Q: What does r²SCAN give for NaSrInO3 (C2/m)?
A: The average electron effective mass is 0.33 m_0.

Q: What does r²SCAN give for AcAlO3 (Pm-3m)?
A: The average electron effective mass is 0.45 m_0.

Task: estimate the r2SCAN+rVV10 result for Ga4Se3S (R3m).
Answer: average electron effective mass 0.19 m_0

Task: estimate the r²SCAN result for ilmenite-type ZnSiO3 (R-3).
Answer: average electron effective mass 0.37 m_0

Task: estimate the r²SCAN result for Zn3BeS4 (Pmm2).
Answer: average electron effective mass 0.27 m_0

Q: What does HSE06 with spin-orbit coupling where it matters give for LiSi7S (P-3m1) (carriers: electrons)?
A: The average electron effective mass is 0.37 m_0.

Task: estimate the r2SCAN+U result for sodium ferrite (NaFeO2) (Fd-3m).
Answer: average electron effective mass 2.44 m_0

Q: What does r2SCAN+D4 give for BiIBrCl (Pnma)?
A: The average electron effective mass is 0.64 m_0.

Q: What does r²SCAN give for HgAs2O6 (P63/mcm)?
A: The average electron effective mass is 0.23 m_0.

Q: What does r2SCAN+rVV10 give for Th2ZrN3Br3 (Pmmn)?
A: The average electron effective mass is 0.45 m_0.

Q: What does r2SCAN+rVV10 give for Cs2AuScI6 (Fm-3m)?
A: The average electron effective mass is 0.40 m_0.

Q: What does r2SCAN+rVV10 give for NaNbN2 (R-3m)?
A: The average electron effective mass is 0.67 m_0.

Task: estimate the r²SCAN result for Bi2OS2 (P4/nmm).
Answer: average electron effective mass 0.26 m_0

Task: estimate the r²SCAN result for zinc-blende ZnSe (F-43m).
Answer: average electron effective mass 0.13 m_0
Experimentally, ZnSe (F-43m) has an electron mass of 0.16 m_e (zone-centre band edge, estimated for 0 K).

Task: estimate the r2SCAN+rVV10 result for BaSrYH7 (Cm).
Answer: average electron effective mass 0.82 m_0

Q: What does r2SCAN+rVV10 give for Cs2AgAuCl6 (I4/mmm)?
A: The average electron effective mass is 0.40 m_0.